1. Zr4Ir3PtGa2Al2 (space group Imm2): DFT (r2SCAN) mean distance from Ir to its 11 nearest neighbours 2.893 Å